{"compound": "missing O atom with S added, near the boundary of amorphous Al₂O₃ on amorphous InGaZn₄O₇", "system": "0.2 Å from interface 1 on the amorphous Al₂O₃ side", "method": "DFT-r2SCAN", "remark": "one site in one model; the glass itself may hold the carrier; the same calculation in HSE06 missed its lab check", "thermodynamic charge-state transition energy (+2/0) measured from the valence band top of amorphous InGaZn₄O₇ [eV]": 0.38}